At the PET-OMat-S (machine-learned potential) level, Mo3VS8 (Pmm2) (remark: doubtful: it includes the strain energy of another functional's geometry) shows a formation energy per atom of -0.9 eV/atom.

According to WC, Pb2CoHgO4 (P4/mmm) (remark: doubtful: it includes the strain energy of another functional's geometry) has a formation energy per atom of -0.9 eV/atom.

According to GGA-PBE, K2O7Si2Sn2 (P-3m1) has a formation energy per atom of -2.2 eV/atom.

According to PET-OMat-S (machine-learned potential), PtCuAl (F-43m) has a formation energy per atom of -0.3 eV/atom.